First-principles data

Within PBEsol on HSE06 geometries, Sc on Si's site next to interstitial C in 4H-SiC (space group P63mc) (4H polytype, charge 0, spin 1/2, on the quasi-cubic site of Si, about Cs symmetry, nucleus: Sc with 6 C at 2.09 to 2.61 Å, part of the defect, 2.34 Å from the atom with the most spin) is found to have a net unpaired spin inside the atomic Voronoi polyhedron of 0.155 electrons.
Li on Ga's site in zinc-blende GaP (space group F-43m) (charge -1, spin 1/2, about C3v symmetry, nucleus: P with 4 Ga at 2.36 to 2.38 Å, 3.75 Å from the atom with the most spin, mean of 3 alike) was studied in r2SCAN on HSE06 geometries, where its net unpaired spin inside the atomic Voronoi polyhedron equals 0.047 electrons.
Within DD-PBE0 on HSE06 geometries, substitutional La on the Hf site next to substitutional S on the O site in monoclinic hafnium oxide (space group P2<sub>1</sub>/c, no. 14) (charge 0, spin 1/2, on the O site with 3 Hf at a mean 2.08 Å, about C1 symmetry, nucleus: La with 6 O at 2.24 to 2.45 Å and 1 S at 2.94 Å, part of the defect, 2.94 Å from the atom with the most spin) (remark: this charge is never the stable one) is found to have a net unpaired spin inside the atomic Voronoi polyhedron of 0.025 electrons.
Substitutional Au next to substitutional Bi in diamond cubic silicon (charge -1, spin 1/2, about C1 symmetry, nucleus: Si with 3 Si at 2.32 Å and 1 Au at 2.35 Å, 4.13 Å from the atom with the most spin) was studied in DFT-HSE06, where its net unpaired spin inside the atomic Voronoi polyhedron equals 0.013 electrons, its l = 0 projected spin population in the atom's PAW sphere equals -0.002 electrons, its atomic p spin population ρ<sub>p</sub> (PAW sphere) equals -0.004 electrons and its d-projected spin magnetization within the atom's PAW sphere equals 0.005 electrons.
Within PBEsol on HSE06 geometries, substitutional Cu on the La site in hexagonal lanthanum oxide (space group P-3m1, no. 164) (charge +1, spin 1/2, about C1 symmetry, nucleus: La with 7 O at 2.33 to 2.78 Å, 2.78 Å from the atom with the most spin) (remark: a lower, rearranged state exists) is found to have a net unpaired spin inside the atomic Voronoi polyhedron of -0.006 electrons.
Within DFT-HSE06, substitutional N next to the O interstitial in diamond-cubic germanium (at the measured lattice, charge 0, spin 1/2, about C1 symmetry, nucleus: Ge with 3 Ge at 2.45 Å, with the most spin) is found to have a net unpaired spin inside the atomic Voronoi polyhedron of 0.473 electrons, a l = 0 projected spin population in the atom's PAW sphere of 0.055 electrons, an atomic p spin population ρ<sub>p</sub> (PAW sphere) of 0.217 electrons and a d-projected spin magnetization within the atom's PAW sphere of -0.002 electrons.
Within r2SCAN on HSE06 geometries, substitutional Sn on the In site next to a missing P atom in cubic indium phosphide (space group F-43m, no. 216) (charge +1, spin 1/2, about Cs symmetry, nucleus: In with 3 P at 2.55 to 2.58 Å, with the most spin, mean of 2 alike) (remark: this charge is never the stable one) is found to have a net unpaired spin inside the atomic Voronoi polyhedron of 0.173 electrons.
Substitutional Sr on the Hf site next to substitutional W on the Hf site in ordered Hf<sub>0.5</sub>Zr<sub>0.5</sub>O<sub>2</sub> (space group Pc, no. 7) (polar orthorhombic phase, Hf and Zr in alternate (001) planes, charge +1, spin 1/2, about C1 symmetry, nucleus: Hf with 7 O at 2.03 to 2.27 Å, 2.08 Å from the atom with the most spin) was studied in DFT-HSE06 (remark: this charge is never the stable one), where its net unpaired spin inside the atomic Voronoi polyhedron equals -0.014 electrons, its l = 0 projected spin population in the atom's PAW sphere equals -0.001 electrons, its atomic p spin population ρ<sub>p</sub> (PAW sphere) equals -0.001 electrons and its d-projected spin magnetization within the atom's PAW sphere equals -0.013 electrons.
Within r2SCAN on HSE06 geometries, substitutional Cl on the O site next to the F interstitial in baddeleyite (zirconia) (charge -1, spin 1/2, on the O site with 3 Zr at a mean 2.09 Å, about C1 symmetry, nucleus: Cl with 4 Zr at 2.48 to 2.85 Å, 5 O at 2.54 to 2.82 Å and 1 F at 2.55 Å, part of the defect, 2.48 Å from the atom with the most spin) is found to have a net unpaired spin inside the atomic Voronoi polyhedron of 0.015 electrons.
Substitutional P on the Ge site next to the O interstitial in zinc-blende Si<sub>0.5</sub>Ge<sub>0.5</sub> (space group F-43m, no. 216) (an ordered alloy, charge 0, spin 1/2, about Cs symmetry, nucleus: Ge with 4 Si at 2.40 to 2.41 Å, 7.86 Å from the atom with the most spin, mean of 4 alike) was studied in DFT-HSE06 (remark: this charge is never the stable one; probably depends on the cell's size; sensitive to the k-mesh), where its net unpaired spin inside the atomic Voronoi polyhedron equals 0.009 electrons, its l = 0 projected spin population in the atom's PAW sphere equals 0.003 electrons and its atomic p spin population ρ<sub>p</sub> (PAW sphere) equals 0.002 electrons.
Substitutional Si on the Y site next to a missing Y atom in cubic yttrium oxide (space group Ia-3, no. 206) (charge -1, spin 1/2, on the Y site with 6 O at a mean 2.28 Å and the Y site with 6 O at a mean 2.28 Å, about C1 symmetry, nucleus: Y with 6 O at 2.24 to 2.35 Å, 5.32 Å from the atom with the most spin) was studied in PBEsol on HSE06 geometries (remark: this charge is never the stable one), where its net unpaired spin inside the atomic Voronoi polyhedron equals 0.001 electrons.
Within r2SCAN on HSE06 geometries, substitutional Al on the Si site next to substitutional S on the O site in α-quartz silica (charge +2, spin 1/2, about C1 symmetry, nucleus: Al with 4 O at 1.66 to 1.92 Å and 1 Si at 2.62 Å, part of the defect, 3.57 Å from the atom with the most spin) is found to have a net unpaired spin inside the atomic Voronoi polyhedron of 0.001 electrons.